Simulation summary

TASK predicts that a regular C-C bond with added 2 H near the interface of SiO2 on the polar faces of 4H-SiC (model 4) (1.1 Å into the 4H-SiC from interface 1, the Si face, (0001), of 4H-SiC against SiO2) (remark: one site in one model; one charge is only metastable; the passivant doesn't stay bonded at the defect; its depth differs with its charge; the same calculation in HSE06 missed its lab check) has a transition level above valence band of 4H-SiC (+2/0) of -0.08 eV.

HISS gives an interstitial C atom close to the interface between Al2O3 and 4H-SiC(0001) (interface 2, 4H-SiC (000-1) (C face)/amorphous Al2O3, d = 1.7 Å into the Al2O3, in the 0 charge state bonded to 1 Al + 2 O, in the -4 charge state to 2 Al + 1 O) (remark: one site in one model; includes a wider rearrangement of the stack; its rebonding leaves an atom further out short of a bond; involves a charge that breaks a bond of the interface's own; the defect moves or rebonds away from this site; not converged with the cell's size; the same calculation in HSE06 missed its lab check) a transition level above valence band of 4H-SiC (0/-1) of 1.34 eV and a transition level above valence band of 4H-SiC (-1/-2) of 1.48 eV.